Computed values

At the r2SCAN meta-GGA level, Sr3MgSiN4 (Pnna, orthorhombic) shows a m_h* (∥ c) of 1.7 m₀, a m_h* along a of 2.6 m₀ and an effective hole mass parallel to b of 4.3 m₀.
At the r2SCAN meta-GGA level, InS (indium monosulfide) (R-3m, rhombohedral) shows an electric field gradient (EFG) V_zz at sulfur nuclei of -0.54 ×10²¹ V/m², a quadrupole asymmetry parameter for sulfur of 0.00, a S quadrupolar coupling magnitude of 0.911 MHz and a frequency of the uppermost S NQR line of 0.455 MHz.